Calculated properties

[PET-OMAD-S (machine-learned potential)] HgLi5 (P-6m2): E_f = -0.10 eV/atom
[DFT-LDA] Sn4C3Ge (Pmm2) (remark: doubtful: it includes the strain energy of another functional's geometry): E_f = 0.87 eV/atom
[MACE-MPA-0 (machine-learned potential)] Sn3Ge5C2 (Imm2): E_f = 0.46 eV/atom
[DFT (PBEsol)] YSc4GaN6 (C2) (remark: doubtful: it includes the strain energy of another functional's geometry): E_f = -1.65 eV/atom
[SevenNet-0 (machine-learned potential)] NiAg4 (C2/m): E_f = 0.13 eV/atom
[DFT (PBE)] Hf3Zr2Si4N (R3m) (remark: doubtful: it includes the strain energy of another functional's geometry): E_f = -0.69 eV/atom
[PBE+rVV10L] W2S3Te (P3m1) (remark: doubtful: it includes the strain energy of another functional's geometry): E_f = -0.62 eV/atom
[DFT (PBE)] PdSe (F-43m): E_f = -0.11 eV/atom
[revPBE] SnSi5Ge6 (P-4m2): E_f = 0.06 eV/atom
[DFT (PBEsol)] HfSn3Se8 (I-42m): E_f = -0.43 eV/atom
[rVV10] 1T-ZrSe2 (P-3m1): E_f = -1.32 eV/atom
[WC] GaAlBN3 (C2221) (remark: doubtful: it includes the strain energy of another functional's geometry): E_f = -0.92 eV/atom